Calculated properties

Task: estimate the SevenNet-0 (machine-learned potential) result for a (11-20) slab of melonite (NiTe2) (3.9 Å thick layer) (remark: doubtful).
Answer: surface energy 0.31 J/m²

Task: estimate the r2SCAN meta-GGA result for the (100) surface of K2Au3 (Immm) (7.3 Å film) (remark: doubtful: it includes the strain energy of another functional's geometry).
Answer: surface energy 0.45 J/m²